At the r²SCAN level, F on O's site in amorphous InGaZnO4 (charge -1, as a fluoride ion, with two electrons trapped near it, with F bonded to In at 2.13 Å, In at 2.23 Å, In at 2.45 Å) (remark: a learned potential made the glass; in a larger cell the conduction band may take its electrons) shows an ω_max of the defect (harmonic, host fixed) of 390 cm^-1 and a Bader charge on that F atom of -0.81 e.
According to r²SCAN, N_O in a-Ga2O3 (charge -1, as a nitride ion, with N bonded to Ga at 1.81 Å, Ga at 1.82 Å, Ga at 1.88 Å) (remark: a learned potential made the glass) has an ω_max of the defect (harmonic, host fixed) of 822 cm^-1 and a Bader charge on that N atom of -1.64 e.